Calculated properties

* free-standing (001) slab of monoclinic (P21/c) Hf0.5Zr0.5O2 with 6 cation layers, Hf and Zr in alternate planes, with 4 H2O taken up on each face per 27 Å² cell: HSE06 on r2SCAN+rVV10 geometries (remark: not checked against measurements; some molecules are loosely bound and turn easily; sensitive to the arrangement of H; the k-mesh can miss a band edge) electron affinity χ referenced to the bulk CBM on the side with the higher vacuum level 2.08 eV, depth of the bulk conduction band minimum below vacuum on the lower-vacuum-level side 0.63 eV